DFT results

A (10-10) slab of zirconium iridium phosphide ZrIrP [P-62m, #189] (11.0-Å-thick slab) was studied in DFT (r2SCAN), where its surface energy γ equals 2.08 J/m².